Simulation summary

According to PBE, cubic PbHfO3 [Pm-3m] has a calculated density of 9.976 g/cm³, a mean NN distance of 2.254 Å, an a of 4.164 Å and a mean distance d_avg of the 6 nearest atoms from the Hf site of 2.082 Å.